Computed values

Calculations on the point defect v(Se)⁰ (next to 3 Mn and 1 V) in VMn2Se3 (Pm) (24-atom host supercell) with r2SCAN+rVV10 yield a total magnetic moment per cell of 0.001 μ_B and a max. atomic spin moment ms of 4.076 μ_B. Calculations on the point defect Co(Ge) (6-fold site) in titanite-type CaGe2O5 (C2/c) (substitution level 1/8) with DFT-PBEsol yield a total magnetic moment per cell of 1 μ_B and a max. atomic spin moment ms of 0.601 μ_B. With DFT-PBEsol, we obtain for the point defect As(Se) (next to 3 K, 2 Sr and 1 Th) in K2SrThSe4 (P2/m) (substitution level 1/16) a total magnetic moment per cell of 1 μ_B and a max. atomic spin moment ms of 0.513 μ_B. Calculations on the point defect Mn(Hg) in stannite Cu2HgSnTe4 (substitution level 1/4) with DFT (LDA) yield a total magnetic moment per cell of 4.96 μ_B and a max. atomic spin moment ms of 4.605 μ_B. With DFT-r2SCAN, we obtain for the point defect V(Ga)⁰ (site 2 of 3) in Sc4InGa3N8 (P3m1) (48-atom host supercell) a total magnetic moment per cell of 3 μ_B and a max. atomic spin moment ms of 0.626 μ_B. Calculations on the point defect V(As)⁰ (site 4 of 4) in In5Ga3P3As5 (Pmm2) (32-atom host supercell) with DFT-r2SCAN (remark: doubtful: the moment doesn't fit the electron count, so bands are partly filled on this k-mesh) yield a total magnetic moment per cell of 0.852 μ_B and a max. atomic spin moment ms of 0.092 μ_B. Calculations on Ag substituting for W (5-fold site) in La2W2O9 (P-1) (1 in 4) with optB86b-vdW yield a total magnetic moment per cell of 1 μ_B and a max. atomic spin moment ms of 0.525 μ_B. Calculations on the point defect Br(O) (site 1 of 3) in YCrO4F (C2/m) (substitution level 1/16) with DFT-PBEsol yield a total magnetic moment per cell of 1 μ_B and a max. atomic spin moment ms of 0.699 μ_B.